LaPd2SbAs (Cmcm), on the lattice of LaMn2SbAs by DFT-PBEsol → average nearest-neighbour interatomic distance 2.655 Å, average distance from the Pd site to its 8 nearest neighbors 2.676 Å
NaLiAu2F8 (C2/m) by WC → average volume per atom 13.9 Å^3/atom
Cd3Zn3S4Te2 (P3m1) by DFT-r2SCAN (remark: without LO-TO splitting) → highest optical phonon frequency at Γ 327 1/cm
Sc3BiSeTe5 (Cm), -2% biaxial strain in the (100) plane by optB88-vdW → theoretical band gap 0.58 eV
RuPt5 (Cmmm) by DFT-r2SCAN (remark: without LO-TO splitting) → highest optical phonon frequency at Γ 194 1/cm
CsRbK2OI2 (I4mm) by r²SCAN+D3(BJ) (remark: without LO-TO splitting) → highest optical phonon frequency at Γ 271 1/cm
GeO2 (Pna21) by HISS → theoretical band gap 6.98 eV [observed: GeO2 (rutile, P42/mnm): band gap = 4.68 eV]
TaHfW3 (I4mm) by DFT-PBEsol → electrical resistivity at 300 K 10.1 μΩ cm
InGa3Sb4 (P-4m2) by PBEsol+D3(BJ) → elastic tensor component C44 34.04 GPa, Voigt-Reuss-Hill Poisson ratio ν_VRH 0.284, estimated Vickers hardness (empirical correlation) 4.034 GPa, longitudinal wave velocity of the polycrystalline aggregate 3.906 km s⁻¹, polycrystalline shear wave velocity 2.146 km s⁻¹, Debye temperature Θ_D from the average sound velocity 231.8 K
WPt2Cu (Pmmm), on the lattice of WRh2Cu by DFT-PBEsol → average DOS within approximately ±0.2 eV of the Fermi level 0.739 states/eV per atom, mean Fermi speed 3.999 10⁵ m/s, direction-averaged Drude plasma frequency 5.728 eV, bulk resistivity × MFP, directional mean 8.209 10⁻¹⁶ Ω m²
ScGa3Se4Te2 (C2) by DFT-PBEsol (remark: doubtful: the cell and its end members may not have kept one structure) → ΔE_mix vs. Immm Sc2Se2Te and Immm Ga2Se2Te 57.49 meV atom⁻¹
YScZnNi (F-43m) by DFT (LDA) → enthalpy of formation -0.36 eV per atom
copper gallium diselenide (CuGaSe2) (Pm), at 0.5 GPa by HSE06+D3(BJ) (remark: doubtful) → theoretical band gap 0.89 eV [observed: CuGaSe2 (chalcopyrite, I-42d) at ambient pressure: band gap = 1.68 eV]
Zn2BiSbO6 (R-3) by DFT-HSE06 → theoretical band gap 3.50 eV
PbBi2ZrO6 (R3) by MACE-MPA-0 (machine-learned potential) → lowest zone-centre optic mode frequency (negative when imaginary) 63.01 1/cm
GeSi6C (P3m1) by DFT-HSE06 → theoretical band gap 0.00 eV
MgCd4Te5 (I-4m2), -3% biaxial strain in the (001) plane by DFT-r2SCAN → E_strained − E_unstrained 8.242 meV atom⁻¹, avg. in-plane stress (+ = tension) -1.295 GPa
InTaO4 (Cmmm), +1% uniaxial strain along [100] by DFT-PBEsol → E_strained − E_unstrained 1.483 meV atom⁻¹, axial stress under uniaxial loading (tensile positive) 4.158 GPa
Ba2GdSbO6 double perovskite by DFT-r2SCAN → magnetic moment per atom 0.70 μ_B/atom
Nb2HfC3 (Immm) by DFT-PBEsol → longitudinal wave velocity of the polycrystalline aggregate 7.728 km s⁻¹, polycrystalline shear wave velocity 4.680 km s⁻¹, Debye temperature Θ_D from the average sound velocity 684.7 K
CdTiSO6 (P312) by DFT-PBEsol → electron effective mass m* 0.55 m_e
Rh2Cu (I4/mmm) by HISS → theoretical band gap 0.00 eV
Pd2B (Pnnm), -1% uniaxial strain along [001] by DFT-r2SCAN (remark: without LO-TO splitting) → highest optical phonon frequency at Γ 578 1/cm
Mg4SiGeO8 (F-43m) by DFT-r2SCAN → average volume per atom 9.7 Å^3/atom